Computed values

Task: estimate the r²SCAN+rVV10 result for Zr6FeBr14 (Cmce).
Answer: electrons per atom (filled shells, Fe 3d) 6.8, band centre from the valence band top (filled shells, Fe 3d) -1.59 eV, electrons per atom (filled shells, Zr 4d) 2.8, band centre from the valence band top (filled shells, Zr 4d) -2.65 eV, electrons per atom (filled shells, Br 4p) 5.3 and band centre from the valence band top (filled shells, Br 4p) -3.52 eV

Q: What does r²SCAN+rVV10 give for C12H14ClN4O7Re (P-1)?
A: The electrons per atom (filled shells, N 2p) is 3.5, the band centre from the valence band top (filled shells, N 2p) is -5.08 eV, the electrons per atom (filled shells, H 1s) is 0.6, the band centre from the valence band top (filled shells, H 1s) is -5.25 eV, the electrons per atom (filled shells, Cl 3p) is 1.4 and the band centre from the valence band top (filled shells, Cl 3p) is -7.91 eV.

Q: What does r2SCAN give for Li2Mg8Ni (C2/m)?
A: The electrons per atom (filled shells, Ni 3d) is 9.2 and the band centre from the Fermi level (filled shells, Ni 3d) is -1.43 eV.

Task: estimate the r2SCAN result for Al2CuY3 (P4/mmm).
Answer: electrons per atom (filled shells, Y 4d) 2.2, band centre from the Fermi level (filled shells, Y 4d) -1.96 eV, electrons per atom (filled shells, Cu 3d) 9.7, band centre from the Fermi level (filled shells, Cu 3d) -3.12 eV, electrons per atom (filled shells, Al 3p) 2.3 and band centre from the Fermi level (filled shells, Al 3p) -2.00 eV

Task: estimate the r²SCAN+rVV10 result for GaCuI2Br2 (C2).
Answer: electrons per atom (filled shells, Cu 3d) 9.9, band centre from the valence band top (filled shells, Cu 3d) -0.81 eV, electrons per atom (filled shells, Ga 4s) 1.0, band centre from the valence band top (filled shells, Ga 4s) -7.91 eV, electrons per atom (filled shells, Ga 4p) 1.7 and electrons per atom (filled shells, I 5p) 5.2

Q: What does r2SCAN give for Ni5Mg2Si4 (Fmmm)?
A: The electrons per atom (filled shells, Ni 3d) is 8.9, the band centre from the Fermi level (filled shells, Ni 3d) is -2.61 eV, the electrons per atom (filled shells, Si 3p) is 3.2 and the band centre from the Fermi level (filled shells, Si 3p) is -4.46 eV.

Q: What does r²SCAN+U give for V2TaScO6 (R3)?
A: The electrons per atom (filled shells, Sc 3d) is 1.2, the band centre from the valence band top (filled shells, Sc 3d) is -5.36 eV, the electrons per atom (filled shells, Ta 5d) is 2.4, the band centre from the valence band top (filled shells, Ta 5d) is -6.51 eV, the electrons per atom (filled shells, V 3d) is 3.4 and the band centre from the valence band top (filled shells, V 3d) is -1.27 eV.

Task: estimate the r²SCAN+rVV10 result for BiTlGeS3 (P21/m).
Answer: electrons per atom (filled shells, Tl 6s) 1.9, band centre from the valence band top (filled shells, Tl 6s) -5.03 eV, electrons per atom (filled shells, Tl 6p) 0.9, electrons per atom (filled shells, Bi 6s) 2.0, band centre from the valence band top (filled shells, Bi 6s) -10.33 eV and electrons per atom (filled shells, Bi 6p) 2.1

Task: estimate the r2SCAN result for Ga3InMg4Ba2 (P-4m2).
Answer: electrons per atom (filled shells, Ga 4s) 1.6, band centre from the Fermi level (filled shells, Ga 4s) -5.79 eV, electrons per atom (filled shells, Ga 4p) 3.3 and band centre from the Fermi level (filled shells, Ga 4p) -1.37 eV

Q: What does r²SCAN+rVV10 give for PdFr2I2Cl4 (I4/mmm)?
A: The electrons per atom (filled shells, Pd 4d) is 8.6, the band centre from the valence band top (filled shells, Pd 4d) is -2.48 eV, the electrons per atom (filled shells, I 5p) is 5.1, the band centre from the valence band top (filled shells, I 5p) is -1.53 eV, the electrons per atom (filled shells, Cl 3p) is 5.5 and the band centre from the valence band top (filled shells, Cl 3p) is -2.20 eV.

Q: What does r2SCAN give for GaZn2Cu6 (C2/m)?
A: The electrons per atom (filled shells, Cu 3d) is 9.8, the band centre from the Fermi level (filled shells, Cu 3d) is -3.32 eV, the electrons per atom (filled shells, Zn 3d) is 10, the band centre from the Fermi level (filled shells, Zn 3d) is -7.84 eV, the electrons per atom (filled shells, Ga 4s) is 1.4 and the band centre from the Fermi level (filled shells, Ga 4s) is -7.22 eV.

Q: What does r2SCAN give for Bi3NF6 (Pbcm)?
A: The electrons per atom (filled shells, F 2p) is 5.6 and the band centre from the valence band top (filled shells, F 2p) is -3.53 eV.